Within DFT (r2SCAN), Mg2Rh3Zn [Cmmm] is found to have a ΔHf of -0.46 eV atom⁻¹.
Nb6Zn6N [Fd-3m] was studied in DFT (r2SCAN), where its ΔHf equals -0.46 eV atom⁻¹.
Within DFT (r2SCAN), Cu4Zn8In [I4/mmm] is found to have a ΔHf of -0.04 eV atom⁻¹.
Within r²SCAN+rVV10, CsLaTeS [R3m] is found to have a ΔHf of -1.95 eV atom⁻¹.
Eu2Co2O2SeS [P3m1] was studied in DFT (r2SCAN), where its ΔHf equals -1.88 eV atom⁻¹.
Within r²SCAN+rVV10, C20H12F6O4 [P-1] is found to have a ΔHf of -0.45 eV atom⁻¹.
Sc4GaSe2S [P2/m] was studied in DFT (r2SCAN), where its ΔHf equals -1.61 eV atom⁻¹.
Ba2Sr4As3F2 [I4/mmm] was studied in r²SCAN+rVV10, where its ΔHf equals -2.06 eV atom⁻¹.
K2LiNbO4 [P2_1/c] was studied in DFT (r2SCAN), where its ΔHf equals -2.45 eV atom⁻¹.
Within r²SCAN+rVV10, Sr3BiTe4 [I4/mmm] is found to have a ΔHf of -1.51 eV atom⁻¹.
Cu2GaSe2S [Cc] was studied in DFT (r2SCAN), where its ΔHf equals -0.50 eV atom⁻¹.
Tl2UZr2Se6 [C2/m] was studied in r²SCAN+rVV10, where its ΔHf equals -1.28 eV atom⁻¹.